Computed values

According to PBEsol+DMFT, Fe4 Ga1 Pt4 (space group I4/mmm, #139) has a largest paramagnetic-state d-shell local moment at long times of 2.508 μ_B and a largest instantaneous d-shell magnetic moment of 2.753 μ_B.
At the PBEsol+DMFT level, Co1 Ir1 Mn1 Pb1 (space group F-43m, #216) shows a largest paramagnetic-state d-shell local moment at long times of 3.835 μ_B and a largest instantaneous d-shell magnetic moment of 3.948 μ_B.
At the PBEsol+DMFT level, Nb1 O4 Sr2 (space group I4/mmm, #139) shows a largest paramagnetic-state d-shell local moment at long times of 0.371 μ_B, a largest instantaneous d-shell magnetic moment of 1.493 μ_B and a ratio of the quasiparticle effective mass to the band mass of 1.422.
According to PBEsol+DMFT, Mn1 P1 Rh1 (space group P-62m, #189) has a largest paramagnetic-state d-shell local moment at long times of 3.250 μ_B and a largest instantaneous d-shell magnetic moment of 3.466 μ_B.